Computed values

[r²SCAN on HSE06 geometries] wurtzite AlN (P63mc), B on Al's site next to Mg on Al's site, charge +1, spin 1, about Cs symmetry, nucleus: N with 3 Al at 1.91 Å and 1 Mg at 2.35 Å, 5.21 Å from the atom with the most spin: ¹⁴N NQCC = 4.62 MHz, ∫(ρ↑ − ρ↓) dV over the atom's Voronoi cell = 0.580 electrons